Calculated properties

MoO3 in P63, +2.4% biaxial strain in the (10-10) plane, other dimensions held | r²SCAN+SOC | calculated energy gap 2.61 eV [expt.: unstrained MoO3 (Pnma): band gap 2.9 eV]
cubic MnZrF6, (001) biaxial strain, ε = +1% | PET-OMat-S (machine-learned potential) (remark: without LO-TO splitting) | maximum zone-center phonon frequency (no LO-TO splitting) 607 1/cm
tetragonal ordered In0.5Al0.5Sn in P4/mmm, no. 123 | HSE06 (remark: doubtful: it includes the strain energy of another functional's geometry) | ΔH_f 0.16 eV/atom
tetragonal BaZnIn3 in I-4m2, no. 119 | PBEsol | unit-cell edge length a 4.770 Å | c 11.87 Å | mass per unit volume 6.726 g/cm3 | average nearest-neighbor distance ⟨d_NN⟩ 3.003 Å
Ag2HgSiO4 in I-42m | AM05 | volume per atom 14.4 Å³ per atom
BeZnS2 in P3m1, -2% uniaxial strain along [1-100] | WC | E(ε) − E(0) 2.604 meV/atom | uniaxial normal stress (compression negative) -2.322 GPa
rhombohedral MgHg2ZnSe4 in R3m, no. 160 | r2SCAN | ΔH_f -0.68 eV/atom
HfZrGe in P4/nmm | PBEsol (remark: without LO-TO splitting) | maximum zone-center phonon frequency (no LO-TO splitting) 226 1/cm